First-principles data

We ran DFT-r2SCAN on In4N3Sb (Pmm2) and found that its volume is 19 Å³ per atom.